When Al2CoCu (Fm-3m) is calculated with DFT (PBE), the electronic DOS in a window of about ±0.2 eV centered on the Fermi energy is 0.535 states/eV per atom, the average vF is 5.394 10⁵ m/s, the Hill shear modulus is 63.30 GPa, the VRH-averaged elastic modulus E is 166.2 GPa, the elastic stiffness c11 is 184.8 GPa and the elastic stiffness c12 is 130.2 GPa.
When NiPd (P63/mmc) is calculated with DFT (PBEsol), the electronic DOS in a window of about ±0.2 eV centered on the Fermi energy is 1.832 states/eV per atom, the average vF is 2.192 10⁵ m/s, the near-EF spin polarization is -78.31 % and the largest local magnetic moment (spin contribution) is 0.854 μ_B.
When Hf2SSe2Te (P3m1) (under 1.5 GPa pressure) is calculated with rev-vdW-DF2, the electronic DOS in a window of about ±0.2 eV centered on the Fermi energy is 0.173 states/eV per atom.
We ran DFT (LDA) on MgSeSnTe (P-6m2) and found that its electronic DOS in a window of about ±0.2 eV centered on the Fermi energy is 0.572 states/eV per atom.
When a two-dimensional crystal of Se4SnV (uniaxially strained by -2% along a shortest lattice vector) is calculated with DFT (PBE), the electronic DOS in a window of about ±0.2 eV centered on the Fermi energy is 0.373 states/eV per atom.
We ran DFT (PBEsol) on Cd2LiPt (Fm-3m) and found that its electronic DOS in a window of about ±0.2 eV centered on the Fermi energy is 0.316 states/eV per atom, its average vF is 10.59 10⁵ m/s, its direction-averaged Drude plasma frequency is 7.682 eV and its ρ × λ (directional average) is 9.364 10⁻¹⁶ Ω m².
When CrMn2AlN (P4/mmm) is calculated with DFT (PBE), the electronic DOS in a window of about ±0.2 eV centered on the Fermi energy is 0.866 states/eV per atom, the near-EF spin polarization is -7.09 % and the largest local magnetic moment (spin contribution) is 1.660 μ_B.
We ran r²SCAN+rVV10 on Si4VW (P4/mmm) and found that its electronic DOS in a window of about ±0.2 eV centered on the Fermi energy is 0.284 states/eV per atom.